Computed values

Formula & System & Functional & Remark & Result \\
\hline
thermal ALD of Mo5Si3 on Si-terminated Mo5Si3(110) from Mo(CO)6, then SiCl4, then H2 & doses: 10 Pa for 2 s then 100 Pa for 10 s then 100 Pa for 10 s, with 5 s purges & a mean-field microkinetic model on RPBE//rev-vdW-DF2 (worse than guessing on published processes) & this model missed its lab check; growth from the precursor alone may be false; the model has no sink for the precursor's carbon, so any that stays limits growth; no growth of Mo5Si3; that may be false, as this functional puts deposition too far uphill & net Mo growth per cycle (400 °C) 0.00 atoms/nm²; net Si growth per cycle (400 °C) 0.00 atoms/nm² \\
thermal ALD of Mo on Mo(111) from MoO2(acac)2, then O2, then H2 & doses: 10 Pa for 2 s then 100 Pa for 10 s then 100 Pa for 10 s, with 5 s purges, acac: acetylacetonate & a mean-field microkinetic model on r2SCAN+rVV10//rev-vdW-DF2 (worse than guessing on published processes) & this model missed its lab check; the precursor already loosens a ligand as it lands; the model has no sink for the precursor's carbon, so any that stays limits growth; a real surface may go on oxidising; saturation is unsure, as dense layers rebuild the surface; no growth of Mo, with solid MoO2 favoured; that may be false, as this functional puts deposition too far uphill; the cycles swing, perhaps falsely, and their mean is taken & net Mo growth per cycle (400 °C) 0.00 atoms/nm² \\